Simulation summary

Within r²SCAN, Al3Cu2Sc (#191) is found to have a formation enthalpy of -0.4 eV/atom.
Within LDA, GaZnTiMg (#47) is found to have a formation enthalpy of -0.3 eV/atom.